With hybrid DFT (HSE06), we obtain for monoclinic InAl7N5P3 (space group Pm, No. 6) a direction-averaged hole mass mh (harmonic mean) of 0.470 m₀.

With DFT (r2SCAN), we obtain for MgHgSi2Sb4 (space group I-4) a direction-averaged hole mass mh (harmonic mean) of 0.125 m₀.

With DFT (r2SCAN), we obtain for rhombohedral AlGa4P4Sb (space group R3m, No. 160) (remark: doubtful: the gap is so narrow that the bands may be inverted) a direction-averaged hole mass mh (harmonic mean) of 0.210 m₀.

With DFT (r2SCAN), we obtain for tetragonal SrHgF4 (space group P4/mmm, No. 123) (periodic 1/1 multilayer) (remark: doubtful) a direction-averaged hole mass mh (harmonic mean) of 2.276 m₀.

Calculations on orthorhombic Al4PAsSb2 (space group Pmm2, No. 25) with mTASK yield a direction-averaged hole mass mh (harmonic mean) of 0.299 m₀.

Calculations on Ag2ZnSiS4 (space group Pmn21) with r²SCAN+D4 yield a direction-averaged hole mass mh (harmonic mean) of 1.034 m₀.

Calculations on tetragonal Cd2GeSiP4 (space group I-4, No. 82) with DFT (r2SCAN) yield a direction-averaged hole mass mh (harmonic mean) of 0.268 m₀.

With DFT-PBEsol, we obtain for monoclinic Sc3Ga2N5 (space group C2/m, No. 12) a direction-averaged hole mass mh (harmonic mean) of 0.482 m₀, a G_VRH of 121.0 GPa, an aggregate Young's modulus Y (VRH) of 305.5 GPa, a Poisson's ratio (Voigt–Reuss–Hill average) of 0.262 and a speed of sound (longitudinal, polycrystalline) of 8.297 km s⁻¹.